First-principles data

pristine (001) facet of C54-type TiSi2, surface Ti atom (bonded to 8 Si, and to Cl and W of the adsorbate; level with the adsorbate-free surface's top heavy atom; one of 2 alike) beside reacted WCl5 (split into Cl4W (on Si and Ti) and Cl (on Ti)), coverage 0.64 per nm² by RPBE ΔSCF on r2SCAN+rVV10 geometries (remark: its lab check passed, but had no case like this; the thin slab distorts; the surface is metastable, as it has a lower form; other products may be lower) → ΔBE(Ti 2p3/2) vs. the substrate peak 0.63 eV
clean (100) surface of TiN, surface Ti atom (bonded to 5 N, and to C of the adsorbate; 0.2 Å above the adsorbate-free surface's top heavy atom) beside the adsorbed product of the step AlMe2Cl → AlMeCl* + Me*, coverage 0.86 per nm² by PBEsol ΔSCF on r2SCAN+rVV10 geometries (remark: its lab check passed, but had no case like this; the program warned about the relaxation's electronic state; the product may have lower forms) → ΔBE(Ti 2p3/2) vs. the substrate peak 0.29 eV
hydroxylated (001) surface of anatase TiO2 with 4.7 terminal OH groups per nm², surface Ti atom (bonded to 6 O; 1.5 Å below the adsorbate-free surface's top heavy atom) beside intact adsorbed SiF4, coverage 0.78 per nm² by PBEsol ΔSCF on r2SCAN+rVV10 geometries (remark: its lab check passed, but had no case like this; the real surface's full reconstruction is left out; less sure for a transition metal in a compound) → ΔBE(Ti 2p3/2) vs. the substrate peak -0.03 eV
OH- and H-passivated Si(100)-2×1 (one of each per dimer, OH lining one side of the row and H the other), Ti atom (in C4H12O4Ti; bonded to 4 O, and to O of the surface) of reacted Ti(OMe)4 (turned into C4H13O5Ti (with OH from the slab, on Si)), coverage 0.85 per nm² by HSE06 ΔSCF on r2SCAN+rVV10 geometries (remark: not checked against measurements; the surface is metastable, as it has a lower form; other products may be lower; less sure, as electrons probably drifted into a level that the hole pulls down; less sure for a transition metal in a compound) → core-level Ti 2p3/2 binding-energy shift (relative to Ti bonded to 4 O in gaseous Ti(OMe)4) -1.04 eV
clean (110) surface of InP, Ti atom (in Cl3Ti; bonded to 3 Cl, and to P of the surface) of the adsorbed product of the step TiCl4 → TiCl3* + Cl*, coverage 0.68 per nm² by HSE06 ΔSCF on r2SCAN+rVV10 geometries (remark: not checked against measurements; the product may have lower forms; less sure, as electrons probably drifted into a level that the hole pulls down; less sure for a transition metal in a compound) → Ti 2p3/2 BE shift from Ti with 4 bonded Cl neighbors in TiCl4 vapor -3.45 eV
clean (100) surface of MgO, Ti atom (in Cl3Ti; bonded to 3 Cl, and to 2 O of the surface) of the adsorbed product of the step TiCl4 → TiCl3* + Cl*, coverage 0.71 per nm² by HSE06 ΔSCF on r2SCAN+rVV10 geometries (remark: not checked against measurements; the product may have lower forms; less sure, as electrons probably drifted into a level that the hole pulls down; less sure for a transition metal in a compound) → Ti 2p3/2 BE shift from Ti with 4 bonded Cl neighbors in TiCl4 vapor -3.09 eV
monoclinic ZrO2(-111) hydroxylated to 4.5 bridged OH groups/nm², Ti atom (bonded to 4 Cl, and to 2 O of the surface) of intact adsorbed TiCl4, coverage 0.75 per nm² by r2SCAN ΔSCF on r2SCAN+rVV10 geometries (remark: not checked against measurements; a bond of the surface opens; less sure, as electrons probably drifted into a level that the hole pulls down; less sure for a transition metal in a compound) → Ti 2p3/2 BE shift from Ti with 4 bonded Cl neighbors in TiCl4 vapor -2.21 eV, Ti 2p3/2 BE shift due to final-state effects, referenced to Ti with 4 bonded Cl neighbors in TiCl4 vapor -1.58 eV
pristine Cu(111), Ti atom (bonded to 4 O, and to Cu of the surface) of intact adsorbed Ti(OMe)4, coverage 1.14 per nm² by RPBE ΔSCF on r2SCAN+rVV10 geometries (remark: not checked against measurements; less sure for a transition metal in a compound) → core-level Ti 2p3/2 binding-energy shift (relative to Ti bonded to 4 O in gaseous Ti(OMe)4, after adding the adsorbate-free surface's work function) -1.66 eV